Computed values

Crystal	Symmetry	Case	Theory	Result	observed
triclinic ScHfC₂N₅	P1, no. 1	-	r²SCAN+rVV10	density 4.49 g/cm³; energy above competing phases 39 meV/atom; cohesive energy 6.62 eV/atom	-
rhombohedral EuRbS₂	R3̄m, no. 166	-	DFT (r2SCAN)	density 4.30 g/cm³; energy above competing phases 30 meV/atom; cohesive energy 4.05 eV/atom	-
tetragonal Al₈Fe₄Tm	I4/mmm, no. 139	-	DFT (r2SCAN)	density 5.39 g/cm³; energy above competing phases -29 meV/atom; states at Fermi level 0.47 per eV per atom	-
monoclinic HoCCl₆	P2/m, no. 10	-	r²SCAN+rVV10	density 2.95 g/cm³; energy above competing phases 63 meV/atom	-
rhombohedral SnNiTe₃	R3̄, no. 148	-	r²SCAN+rVV10	density 6.90 g/cm³; energy above competing phases 164 meV/atom; cohesive energy 3.27 eV/atom; states at Fermi level 0.62 per eV per atom	-
tetragonal Cu₂KAs	I4₁/amd, no. 141	-	r²SCAN+rVV10	density 4.06 g/cm³; energy above competing phases 186 meV/atom; cohesive energy 3.17 eV/atom	-
tetragonal FeNbGe	P4/nmm, no. 129	-	DFT (r2SCAN)	density 8.23 g/cm³; energy above competing phases -37 meV/atom; cohesive energy 5.36 eV/atom; states at Fermi level 0.40 per eV per atom	-
TaO	Pm-3m	-	DFT (r2SCAN)	density 13.17 g/cm³; energy above competing phases 23 meV/atom; cohesive energy 7.56 eV/atom; states at Fermi level 0.27 per eV per atom	-
CaFeSi	P-6m2	-	DFT (r2SCAN)	density 3.24 g/cm³; energy above competing phases 260 meV/atom; cohesive energy 3.96 eV/atom	-
hexagonal Ag₂CuP	P6₃cm, no. 185	-	r²SCAN+rVV10	density 8.23 g/cm³; energy above competing phases 179 meV/atom; cohesive energy 3.40 eV/atom; states at Fermi level 0.19 per eV per atom	-
tetragonal Be₅SiB₂C	I4̄m2, no. 119	-	DFT (r2SCAN)	density 2.47 g/cm³; energy above competing phases 57 meV/atom; cohesive energy 4.93 eV/atom	-
monoclinic ordered ScSn₀.₅Ge₀.₅	C2/m, no. 12	-	DFT (r2SCAN)	density 5.54 g/cm³; energy above competing phases 37 meV/atom; cohesive energy 4.56 eV/atom; states at Fermi level 0.39 per eV per atom	-
Ca3LaNiTi2N6	I4mm	-	DFT (r2SCAN)	density 4.34 g/cm³; energy above competing phases 33 meV/atom; cohesive energy 5.46 eV/atom; states at Fermi level 0.12 per eV per atom	-
orthorhombic Ti₇Ge	Ama2, no. 40	-	DFT (r2SCAN)	density 5.00 g/cm³; energy above competing phases 45 meV/atom; cohesive energy 4.79 eV/atom; states at Fermi level 0.78 per eV per atom	-
monoclinic PdCo₄	C2/c, no. 15	-	r²SCAN+rVV10	density 9.86 g/cm³; energy above competing phases 74 meV/atom; cohesive energy 4.81 eV/atom; states at Fermi level 0.85 per eV per atom	-
monoclinic InY₄N₅	P2/m, no. 10	-	DFT (r2SCAN)	density 6.06 g/cm³; energy above competing phases 80 meV/atom; cohesive energy 5.79 eV/atom	-
GeSi2O2	C2	-	DFT (r2SCAN)	density 3.11 g/cm³; energy above competing phases 69 meV/atom; cohesive energy 5.52 eV/atom	-
triclinic Cu₅Ag₄O₁₀	P1̄, no. 2	-	DFT (r2SCAN)	density 6.51 g/cm³; energy above competing phases 45 meV/atom; cohesive energy 3.59 eV/atom; states at Fermi level 0.37 per eV per atom	-
orthorhombic Ti₂HfO₅	Cmc2₁, no. 36	-	r²SCAN+U	density 5.76 g/cm³; energy above competing phases 37 meV/atom	-
orthorhombic HfInAg₃O₅	Cmc2₁, no. 36	-	DFT (r2SCAN)	density 7.73 g/cm³; energy above competing phases 59 meV/atom; cohesive energy 4.78 eV/atom	-
TiRu2P3	Pnma	no spin	r²SCAN+rVV10	density 6.79 g/cm³; cohesive energy 5.63 eV/atom; states at Fermi level 0.496 per eV per atom	-
CsRbTl2Fe2Cr2V2O10(PO4)2	P21/m	-	r²SCAN+U	density 4.77 g/cm³; energy above competing phases 26 meV/atom	-
tetragonal Ti₂ZrN₄	P4₁22, no. 91	-	DFT (r2SCAN)	density 4.89 g/cm³; energy above competing phases 150 meV/atom; cohesive energy 6.48 eV/atom	-
triclinic SnZnSiO₅	P1̄, no. 2	-	r²SCAN+rVV10	density 4.94 g/cm³; energy above competing phases 72 meV/atom; cohesive energy 5.26 eV/atom	-
orthorhombic Zn₂Mn₃Ge₅	Cmcm, no. 63	-	DFT (r2SCAN)	density 6.33 g/cm³; energy above competing phases 48 meV/atom; states at Fermi level 0.26 per eV per atom	-
BaAgZnO3	P21/c	-	DFT (r2SCAN)	density 6.10 g/cm³; energy above competing phases 91 meV/atom; cohesive energy 4.02 eV/atom	-
rhombohedral SnCrSeO₄	R3̄m, no. 166	-	r²SCAN+U+rVV10	density 5.78 g/cm³; energy above competing phases 322 meV/atom; states at Fermi level 0.10 per eV per atom	-
MgCr2C	P63/mmc	-	DFT-PBEsol	density 4.90 g/cm³; energy above competing phases 178 meV/atom; states at Fermi level 0.91 per eV per atom	-
orthorhombic HfCuY₂O₆	Ibca, no. 73	-	DFT (r2SCAN)	density 6.49 g/cm³; energy above competing phases 106 meV/atom; cohesive energy 6.70 eV/atom	-
PbTiO3	R-3	-	r²SCAN+U+rVV10	density 6.60 g/cm³	PbTiO3 (P4mm): density 7.9 g/cm³ (single crystal)
cubic VCuRb₂O₄	F4̄3m, no. 216	-	DFT (r2SCAN)	density 3.89 g/cm³; energy above competing phases 173 meV/atom; cohesive energy 4.60 eV/atom	-
rhombohedral MoCoNiS₄	R3m, no. 160	-	r²SCAN+rVV10	density 5.24 g/cm³; cohesive energy 4.69 eV/atom; states at Fermi level 0.467 per eV per atom	-